Calculated properties

Compound & Symmetry & Case & Functional & Remark & Result \\
\hline
HgHfF6 & R-3 & - & r²SCAN & - & Wulff shape elongation 1.08; flatness of the crystal's equilibrium form 1; mean specific surface energy of the Wulff polyhedron 0.29 J m-2; formation energy at a particle size of 5 nm -3.066 eV atom⁻¹ \\
V₁₆ScBi₁₅O₆₄ & I-4m2 & - & HSE & - & calculated Eg 3.79 eV \\
CaCu5-type Fe₅Th & - & (11-22) facet & r²SCAN & - & work function 3.66 eV \\
Ba5Sc6O14 & Cmc21 & Cd on Sc's site & the study of a defect in DD-RSH-CAM (with r2SCAN's lattice and size correction) & - & DD-RSH-CAM donor ionization energy 4.58 eV; defect acceptor level above the VBM (DD-RSH-CAM) 2.26 eV; depth of the deepest CTL from the closest band edge (DD-RSH-CAM functional) 2.26 eV \\
ZrAsSe & Immm & - & r2SCAN+rVV10 & - & bulk modulus B0 104 GPa \\
Sc3MgAl & Cmcm & - & GGA-PBEsol & - & atomic volume 21.1 Å3/atom \\
PtBiSe & P2₁3 & (100) facet & r²SCAN & - & surface energy γ 0.45 J m-2 \\
NbCr₂O₆ & P4₂/mnm & - & r2SCAN+U & - & heat of formation -2.51 eV atom⁻¹ \\
SnAlAgTe₄ & I-4 & - & r2SCAN+rVV10 & - & atomic volume 33.0 Å3/atom \\
Nd5Ni6In11 & Cmmm & neutral Ni vacancy, Ni-rich & r²SCAN & - & defect formation energy 0.79 eV \\
Zn3Al2SeS5 & R3 & (11-20) surface & r²SCAN & - & surface energy γ 0.58 J m-2 \\
Al₂PdTc & P4/mmm & - & r²SCAN & the magnetic order is undecided & net spin moment 0.07 Bohr magnetons per atom \\